Calculated properties

trigonal rubidium sodium iridium bromide RbNaIrBr6 (P312, #149); r2SCAN+rVV10 shifted to the HSE06 gap; theoretical onset above band gap 0.10 eV; onset of direct absorption at 10 per μm 1.35 eV; direct absorption at 589 nm 6.0 per μm; efficiency of an ideal solar cell 0.5 μm thick by direct absorption 27.9 %
orthorhombic RbLa2CuSe3S (Cmcm, #63); r2SCAN+rVV10 shifted to the HSE06 gap; theoretical onset above band gap 0.95 eV; onset of direct absorption at 10 per μm 3.19 eV; direct absorption at 589 nm 0.49 per μm; efficiency of an ideal solar cell 0.5 μm thick by direct absorption 11.5 %
rhombohedral Ba2EuB6O12 (R-3, #148); r2SCAN shifted to the HSE06 gap; theoretical onset above band gap 0.90 eV; onset of direct absorption at 10 per μm 8.95 eV; direct absorption at 589 nm 0.00 per μm; efficiency of an ideal solar cell 0.5 μm thick by direct absorption 6.4 %
trigonal strontium rhodium ruthenium oxide SrRhRuO6 (P312, #149); r2SCAN shifted to the HSE06 gap; theoretical onset above band gap 0.18 eV; onset of direct absorption at 10 per μm 1.35 eV; direct absorption at 589 nm 42 per μm; efficiency of an ideal solar cell 0.5 μm thick by direct absorption 26.9 %
orthorhombic scandium indium selenide ScInSe3 (Cmc21, #36); r2SCAN+rVV10 shifted to the HSE06 gap; theoretical onset above band gap 0.64 eV; onset of direct absorption at 10 per μm 2.57 eV; direct absorption at 589 nm 3.9 per μm; efficiency of an ideal solar cell 0.5 μm thick by direct absorption 15.0 %
triclinic C11H15N3O6 (P-1, #2); r2SCAN+rVV10 shifted to the HSE06 gap; theoretical onset above band gap 0.02 eV; onset of direct absorption at 10 per μm 3.86 eV; direct absorption at 589 nm 0.00 per μm; efficiency of an ideal solar cell 0.5 μm thick by direct absorption 3.4 %
rhombohedral potassium lead neptunium sulfide K2PbNp3S8 (R3m, #160); r2SCAN+rVV10 shifted to the HSE06 gap; theoretical onset above band gap 0.05 eV; onset of direct absorption at 10 per μm 2.73 eV; direct absorption at 589 nm 0.00 per μm; efficiency of an ideal solar cell 0.5 μm thick by direct absorption 15.5 %
Ta4Co5As5 (I-4); r2SCAN shifted to the HSE06 gap; theoretical onset above band gap 0.17 eV; onset of direct absorption at 10 per μm 2.32 eV; direct absorption at 589 nm 3.4 per μm; efficiency of an ideal solar cell 0.5 μm thick by direct absorption 20.2 %
HgGeBr2 (R3m); r2SCAN+rVV10 shifted to the HSE06 gap; theoretical onset above band gap 0.83 eV; onset of direct absorption at 10 per μm 3.09 eV; direct absorption at 589 nm 0.00 per μm; efficiency of an ideal solar cell 0.5 μm thick by direct absorption 5.2 %
tetragonal magnesium manganese iron oxide MgMnFeO4 (P4122, #91); r2SCAN+U shifted to the HSE06 gap; theoretical onset above band gap 0.41 eV; onset of direct absorption at 10 per μm 3.45 eV; direct absorption at 589 nm 0.00 per μm; efficiency of an ideal solar cell 0.5 μm thick by direct absorption 8.0 %
rhombohedral cesium rubidium silver phosphide Cs2RbAg3P2 (R-3m, #166); r2SCAN+rVV10 shifted to the HSE06 gap; theoretical onset above band gap 0.19 eV; onset of direct absorption at 10 per μm 2.58 eV; direct absorption at 589 nm 0.00 per μm; efficiency of an ideal solar cell 0.5 μm thick by direct absorption 15.5 %
rhombohedral Ba6As3N (R-3, #148); r2SCAN+rVV10 shifted to the HSE06 gap; theoretical onset above band gap 0.43 eV; onset of direct absorption at 10 per μm 1.95 eV; direct absorption at 589 nm 8.3 per μm; efficiency of an ideal solar cell 0.5 μm thick by direct absorption 24.0 %